Calculated properties

Q: What does r2SCAN-D4//ωB97X-D3(BJ) give for the gas-phase dissociative ionization e⁻ + ZnEt(NEt2) → ZnEt + NEt2⁺ (rearranged) + 2 e⁻ (remark: not checked against measurements)?
A: The thermochemical threshold energy at 0 K is 8.08 eV.

Task: estimate the r2SCAN result for an In atom (bonded to 5 O; 2.02 Å from the defect) at an O vacancy (charge +2; the missing O was bonded to 2 In and 1 Zn; nearest metals Zn at 2.0 Å, In at 2.0 Å, In at 2.6 Å, Ga at 3.1 Å and Ga at 3.2 Å) in non-crystalline InGaZnO4 formed by cooling at 270 kelvin per picosecond (remark: not checked against measurements; a learned potential made the glass; without the cell's charged background, about 0.2 eV higher per unit of positive charge; with the core hole its sign may differ).
Answer: initial-state In 1s binding-energy shift (relative to its element's mean in the defect-free film) 0.03 eV and initial-state In 1s binding-energy shift (relative to the same atom without the defect) 0.49 eV